Simulation summary

Sr3Al (P4/mmm) / PBEsol / elastic constant C13: 13.54 GPa / elastic constant C33: 23.77 GPa / elastic constant C44: 13.62 GPa / Drude plasma energy (mean over directions): 2.992 eV / Drude plasma energy (in the basal plane): 3.001 eV / Drude plasma energy (along c): 2.975 eV
Al2AsSb (P3m1) / PBEsol / elastic constant C13: 30.76 GPa / elastic constant C33: 127.2 GPa / elastic constant C44: 26.05 GPa / Poisson's ratio (Hill average): 0.274 / Vickers hardness (empirical estimate): 4.880 GPa / longitudinal speed of sound in a polycrystal: 5.087 km/s
AgZn2Al (I-4m2) / PBEsol / elastic constant C13: 71.93 GPa / elastic constant C33: 139.6 GPa / elastic constant C44: 2.21 GPa / Drude plasma energy (mean over directions): 9.086 eV / Drude plasma energy (in the basal plane): 9.391 eV / Drude plasma energy (along c): 8.442 eV
TaPtNi2 (I4/mmm) / PBEsol / elastic constant C13: 198.2 GPa / elastic constant C33: 335.1 GPa / elastic constant C44: 143.7 GPa / Poisson's ratio (Hill average): 0.317 / longitudinal speed of sound in a polycrystal: 5.090 km/s / transverse speed of sound in a polycrystal: 2.636 km/s
ZrPtSi2 (R-3m) / PBEsol / elastic constant C13: 123.3 GPa / elastic constant C33: 168.5 GPa / elastic constant C44: 72.18 GPa / Drude plasma energy (mean over directions): 3.870 eV / Drude plasma energy (in the basal plane): 3.709 eV / Drude plasma energy (along c): 4.173 eV
MgGeN2 (R-3m) / PBEsol / elastic constant C13: 53.99 GPa / elastic constant C33: 432.5 GPa / elastic constant C44: 130.7 GPa / Poisson's ratio (Hill average): 0.193 / longitudinal speed of sound in a polycrystal: 8.556 km/s / transverse speed of sound in a polycrystal: 5.275 km/s
Na4BaAs2 (R-3m) / WC / elastic constant C13: 13.29 GPa / elastic constant C33: 44.14 GPa / elastic constant C44: 15.28 GPa / Poisson's ratio (Hill average): 0.239 / longitudinal speed of sound in a polycrystal: 3.900 km/s / transverse speed of sound in a polycrystal: 2.284 km/s
ZrIrAuZn (I-4m2) / PBEsol / elastic constant C13: 157.4 GPa / elastic constant C33: 292.7 GPa / elastic constant C44: 66.30 GPa / Drude plasma energy (in the basal plane): 1.749 eV / resistivity times mean free path, ρλ (mean over directions): 72.50 10⁻¹⁶ Ω m² / Poisson's ratio (Hill average): 0.377
TiSi5C6 (P3m1) / PBEsol / elastic constant C13: 84.89 GPa / elastic constant C33: 453.7 GPa / elastic constant C44: 53.00 GPa / Poisson's ratio (Hill average): 0.283 / longitudinal speed of sound in a polycrystal: 10.25 km/s / transverse speed of sound in a polycrystal: 5.637 km/s
Ca4PbTeSe4 (I4/m) / PBEsol / elastic constant C13: 15.87 GPa / elastic constant C33: 116.9 GPa / elastic constant C44: 21.14 GPa / Poisson's ratio (Hill average): 0.249 / longitudinal speed of sound in a polycrystal: 4.262 km/s / transverse speed of sound in a polycrystal: 2.465 km/s
Cs3F2Br (P-3m1) / PBEsol / elastic constant C13: 15.85 GPa / elastic constant C33: 29.61 GPa / elastic constant C44: 12.67 GPa / Poisson's ratio (Hill average): 0.313 / longitudinal speed of sound in a polycrystal: 2.618 km/s / transverse speed of sound in a polycrystal: 1.366 km/s
BeCd2SeTe2 (P3m1) / PBEsol / elastic constant C13: 34.39 GPa / elastic constant C33: 97.94 GPa / elastic constant C44: 14.19 GPa / Poisson's ratio (Hill average): 0.379 / longitudinal speed of sound in a polycrystal: 3.347 km/s / transverse speed of sound in a polycrystal: 1.476 km/s
Ca3S2Se (P-3m1) / PBEsol / elastic constant C13: 37.28 GPa / elastic constant C33: 100.3 GPa / elastic constant C44: 47.18 GPa / Poisson's ratio (Hill average): 0.224 / longitudinal speed of sound in a polycrystal: 5.952 km/s / transverse speed of sound in a polycrystal: 3.550 km/s
TiSiC2 (R3m) / PBEsol / elastic constant C13: 102.1 GPa / elastic constant C33: 372.8 GPa / elastic constant C44: 23.47 GPa / Poisson's ratio (Hill average): 0.349
ScS (P63/mmc) / PBEsol / elastic constant C13: 84.14 GPa / elastic constant C33: 203.0 GPa / elastic constant C44: 93.92 GPa / Poisson's ratio (Hill average): 0.241 / longitudinal speed of sound in a polycrystal: 7.365 km/s / transverse speed of sound in a polycrystal: 4.303 km/s
Ti2TaRh (P4/mmm) / HSE06 / elastic constant C13: 141.3 GPa / elastic constant C33: 241.9 GPa / elastic constant C44: 107.8 GPa / Poisson's ratio (Hill average): 0.299